formula; symmetry; case; theory; remark; result
gaseous Pd(CO)4; -; name: tetracarbonylpalladium; ωB97M-V//ωB97X-D3(BJ); -; "Pd 4d character of the vertically ionized orbital 62 %; C 2s character of the vertically ionized orbital 15 %; C 2p character of the vertically ionized orbital 13 %; O 2p character of the vertically ionized orbital 7 %; RMS radius of the orbital vacated by vertical ionization 1.5 Å"
aqueous cleavage of the Si-O bond of Si(OH)3-OAl(OH)3⁻ (a cluster model of a silicate of Al) by OH⁻; -; 3 further explicit waters, etchant at 1 mol/L, associative path; LC-ωPBE-D3(BJ)/SMD//B3LYP-D4; "this method missed its lab check; in ωB97M-V/SMD it lies below a neighboring minimum, so is no barrier from that side; continuum solvation is poor at so high a charge; includes the metal's uptake of water; the metal may hold too few waters; forms with a further bridge, which can be much lower, were left out"; "free energy of the hydrogen-transfer transition state TS2 with respect to the isolated reactants at 25 °C 73.3 kJ mol⁻¹; ΔG(separated reactants → Si-O cleavage TS3) at 25 °C 81.7 kJ mol⁻¹"
the gas-phase reaction Ba(dmae)2 → Ba(dmae) + dmae; -; dmae: 2-dimethylaminoethoxo; CCSD(T)//PBE0-D3(BJ); not checked against measurements; bond dissociation enthalpy, ΔH_298 436.9 kJ mol⁻¹
Ta-terminated rock-salt TaN(111) / bcc Mo(110) junction; -; listed from the bottom up, matched at 5:6 surface cells, strained by up to 0.7%, each crystal's close-packed rows turned from the last one's by 19°; r²SCAN + Landauer transport; "this method missed its lab check on sharp joins of pure metals; an idealized interface"; "areal resistance 1.43 fΩ m²; mean electron reflectivity (incidence from the lower TaN) 72.5 %; mean electron reflection probability for incidence from the upper Mo 60.2 %; Landauer conductance divided by cross-sectional area 0.4629 ×10¹⁵ S/m²"
amorphous indium gallium zinc oxide with an atomic ratio of In:Ga:Zn = 3:1:1; -; "O atom (bonded to 2 In and 1 Ga; 2.93 Å from the defect) at interstitial H (charge +1; as a hydroxyl; nearest metals In at 2.6 Å, In at 2.6 Å, In at 3.0 Å, Ga at 3.2 Å and In at 3.8 Å)"; LAK on r²SCAN geometries; "such values missed their lab check; a learned potential made the glass"; ¹⁷O quadrupole coupling C_Q (eQV_zz/h) 5.43 MHz
amorphous In-Zn oxide (In:Zn = 1:3); -; "O atom (neighbours Zn at 1.90 Å (which has 3 O), Zn at 1.93 Å (4 O), Zn at 2.01 Å (4 O), In at 2.16 Å (6 O); 3.43 Å from the defect) at an O vacancy (charge +1; the missing O was bonded to 1 In and 3 Zn; nearest metals Zn at 2.0 Å, Zn at 2.2 Å, In at 2.4 Å, Zn at 2.8 Å and Zn at 3.4 Å)"; LAK on r²SCAN geometries; "not checked against measurements; a learned potential made the glass; it may ionize in a larger cell; this form is never the stable one in HSE06"; "¹⁷O a_iso -47.3 MHz; ¹⁷O hyperfine tensor eigenvalue closest to zero -38.0 MHz; intermediate-magnitude ¹⁷O A-tensor principal component -38.3 MHz; largest-magnitude principal value of the ¹⁷O hyperfine tensor -65.7 MHz"
monoclinic HfO2; P21/c; interstitial Mo, net spin 1 μB at charge +3 and 2 μB at charge +2, in a metastable form at charge +3; HISS; such values missed their lab check; "reorganization energy in charge state +3, from the optimized geometry of charge state +2 1.03 eV; Huang–Rhys factor on the q = +3 potential energy surface, starting from the q = +2 structure 22; effective vibrational energy ħΩ of the charge +3 state along the +3/+2 configuration coordinate 41 meV; reorganization energy in charge state +2, from the optimized geometry of charge state +3 1.03 eV; Huang–Rhys factor on the q = +2 potential energy surface, starting from the q = +3 structure 23; effective vibrational energy ħΩ of the charge +2 state along the +3/+2 configuration coordinate 39 meV"
bare W(110); -; reaction Hf(NMe2)4 → Hf(NMe2)3* + NMe2* (Hf(NMe2)4 = tetrakis(dimethylamido)hafnium), 1.13 nm² cell; r²SCAN+rVV10; -; "Bader charge of the reacting W atom at the transition state 0.35 e; Bader charge of the reacting Hf atom at the transition state 2.04 e; Bader charge of the reacting N atom at the transition state -1.20 e"
CoSi(100) slab with one Ti atom substituted at the Si site 0.6 Å below its Co/Si-terminated surface; -; -; RPBE on rescaled rev-vdW-DF2 geometries; the same calculation in rev-vdW-DF2 missed its lab check on pure metals; energy of segregation from the corresponding site 4.4 Å deep to this site (negative if favorable) -0.20 eV
M-phase (P21/c) ZrO2 (110) film with 8 layers of metal ions and vacuum on both sides; -; bare; r²SCAN+rVV10; not checked against measurements; "⟨dM–O⟩ for surface μ_2-O 1.99 Å; ⟨q_Bader⟩ of surface O_2c -1.25 e; ⟨dM–O⟩ for surface μ_3-O 2.12 Å; ⟨q_Bader⟩ of surface O_3c -1.32 e"
wurtzite GaN with In on 16.7% of the cation sites; -; (0001) film at +2% biaxial strain, one quasi-random Ga40In8N48 cell; r²SCAN+rVV10; not checked against measurements; "ε⊥^S (static, E ⊥ c) 10.79; ε∥(0) for E ∥ c at fixed strain 11.52"
antiparallel PtS2 homobilayer with the stacking sequence AbC AcB; -; at +2% biaxial strain, sites lettered from the bottom, anions in capitals; r²SCAN+rVV10; not checked against measurements; "d_int (distance between the layers' facing atomic planes) 2.857 Å; electrostatic potential jump from the vacuum below to the vacuum above 100.3 mV; interlayer shear mode of rigid layers 19.8 cm⁻¹; rigid-layer breathing mode frequency 30.5 cm⁻¹; difference in mean electrostatic potential at the atomic sites (upper layer minus lower) 94.0 mV; electron transfer from the bottom layer to the top layer -3.61 ×10¹² cm⁻²"
amorphous indium gallium zinc oxide with an atomic ratio of In:Ga:Zn = 2:1:3; -; "Ga atom (neighbours O at 1.89, 1.90, 2.02 and 2.02 Å; H at 1.68 Å; nearest metal Zn at 2.72 Å; 1.68 Å from the defect) at interstitial H (charge -1; as H on metal; nearest metals Ga at 1.7 Å, Zn at 2.0 Å, Zn at 2.4 Å, Zn at 2.8 Å and Zn at 3.2 Å)"; LAK on r²SCAN geometries; "such values missed their lab check; a learned potential made the glass; usually not the lowest form at this charge"; "C_Q (e²qQ/h) of ⁷¹Ga 26.4 MHz; asymmetry ηQ of the quadrupole coupling tensor 0.37"
LuAu2In; No. 225; r2SCAN structure; r²SCAN + spin-orbit coupling + Boltzmann transport with a constant mean free path; not checked against measurements; "orbital MR (B ⊥ I, Bλ = 100 T nm, three-axis average) 1.2 %; orbital MR (B ⊥ I, Bλ = 1000 T nm, three-axis average) 38 %; longitudinal orbital magnetoresistance Δρ/ρ at Bℓ = 100 T nm, averaged over three axes 0.69 %; longitudinal orbital magnetoresistance Δρ/ρ at Bℓ = 1000 T nm, averaged over three axes 18 %"
the gas-phase dissociative electron attachment e⁻ + NHCl2 → NCl2 + H⁻; -; -; PBE0-D3(BJ)//ωB97X-D3(BJ); not checked against measurements; minimum energy thermochemically required for the reaction at 0 K 2.59 eV
gas-phase dissociative ionization e⁻ + CoCl2(NCMe) → CoCl2 + MeCN⁺ + 2 e⁻; -; NCMe: acetonitrile; B2GP-PLYP-D3(BJ)//ωB97X-D3(BJ); not checked against measurements; minimum energy thermochemically required for the reaction at 0 K 12.98 eV
gaseous HfCl3(acac)⁻; -; doublet, anion of: (acetylacetonato)trichlorohafnium; ωB97X-D3(BJ); -; Hirshfeld spin population on the acetylacetonato ligand 0.91
reaction BBr2(g) → BBr(g) + Br(g); -; -; CCSD(T)//ωB97X-D3(BJ); not checked against measurements; bond dissociation energy at 0 K 2.62 eV
amorphous InGaZnO4 quenched at 270 K/ps; -; "Zn atom (bonded to 4 O; to 5 O without the defect; 3.71 Å from the defect) at an O vacancy (charge 0; the missing O was bonded to 1 In, 1 Ga and 1 Zn; nearest metals Zn at 1.3 Å, Ga at 2.0 Å, In at 2.4 Å, Ga at 3.2 Å and Ga at 3.5 Å)"; DFT-r2SCAN; "such values missed their lab check; a learned potential made the glass"; "⁶⁷Zn NQCC (C_Q) -19.1 MHz; asymmetry ηQ of the quadrupole coupling tensor 0.58"
rearranged form of fluorinated β-Ga2O3(010), with terminal F and bridging F, after replacing 4.4 O per nm² by 2 F each; -; 1.37 nm² cell; RPBE//r²SCAN+rVV10; a rebuilt layer, which a real surface needn't reach; vacuum potential energy step change from the unmodified surface, relative to the deep-slab potential 0.22 eV
gaseous SiMe2(OEt)2; -; name: diethoxydimethylsilane; ωB97M-V without VV10//ωB97X-D3(BJ); -; μ_tot 0.41 D
polar orthorhombic Hf0.5Zr0.5O2 with Ce substituting for 6.25% of the cations; -; (001) film at -3% biaxial strain, one quasi-random Hf15Zr15Ce2O64 cell, lowest unconstrained path found for polarization reversal in 32 formula units; HSE06 on r²SCAN+rVV10 geometries; "not checked against measurements; the path passes a structure below both polar states"; ferroelectric switching barrier 38.1 meV per formula unit
alpha-quartz SiO2; No. 154; selenium at the oxygen position, charge -1, spin 1/2, about C1 symmetry, nucleus: O with 2 Si at 1.60 to 1.69 Å, 1.69 Å from the atom with the most spin; DFT-HSE06; this charge is never the stable one; "¹⁷O A-tensor eigenvalue of smallest magnitude -84.8 MHz; ¹⁷O principal hyperfine coupling constant (middle by magnitude) -86.8 MHz; largest-magnitude principal value of the ¹⁷O hyperfine tensor -138 MHz; core-polarisation term of the isotropic ¹⁷O HFCC 12.6 MHz"
Mo(110) surface with a 1/2 ML (2×1) oxygen overlayer in threefold sites; -; "O atom (in O4Ru; bonded to Ru, and to 3 Mo of the surface; one of 2 alike) of reacted RuO4 (split into O3Ru (on Mo) and O (on Mo)), coverage 0.89 per nm²"; r²SCAN+rVV10; other products may be lower; "bond distance R(O–Ru) 2.31 Å; minimum adsorbate–substrate bond length d(O–Mo) 1.99 Å; longest O–Mo bond length to the surface 2.12 Å; vertical distance above the highest heavy atom of the adsorbate-free surface 0.1 Å"